Computed values

We ran DFT-r2SCAN on InPSi2 in No. 4 and found that its electronic dielectric constant is 12.26.

We ran r2SCAN+rVV10 on In20O32SnZn3 in No. 215 and found that its bulk modulus B is 150 GPa.

We ran DFT-HSE06 on BeTe2Zn in No. 156 (temperature: 300) and found that its κL along c at 300 K (HSE06, phonon BTE) is 8.74 W/m-K and its κL enhancement of the isotopically pure crystal over natural abundance at 300 K in HSE06 is 9.2 %.

We ran linear response in r2SCAN on BMo4P3 in No. 194 (spin-orbit: if heavy) and found that its electron-phonon coupling strength from r²SCAN with any correction for spin-orbit interaction is 0.61.

When the (021) surface plane of InTe6Y3 in No. 36 is calculated with DFT-r2SCAN, the surface energy γ is 0.40 J m-2.

When the (111) surface plane of Al2Ge2Os3Si in No. 118 is calculated with DFT-r2SCAN, the surface energy γ is 2.31 J m-2.

We ran PBEsol, Reuss's bound at 300 K on B5ThY in No. 14 and found that its BR (300 K, PBEsol) is 137.2 GPa.

We ran DFT-PBEsol on the (11-26) surface plane of Al4NiZn in No. 166 (treated as non-magnetic) (remark: perhaps lowered by a distortion) and found that its surface energy γ is 1.21 J m-2.

When SrZn2TiTaN5 in Cc is calculated with DFT-HSE06, the magnetic moment is 0.00 Bohr magnetons per atom.

We ran PBE0 on ordered Ba0.25Sr1.75GaNbO6 in No. 81 and found that its formation energy per atom is -2.81 eV atom⁻¹.

When Ca2FeMo3O12 in No. 15 is calculated with r2SCAN+U, the formation energy per atom is -2.37 eV atom⁻¹.

We ran DFT-r2SCAN on N2TiW in No. 187 and found that its formation energy per atom is -1.16 eV atom⁻¹.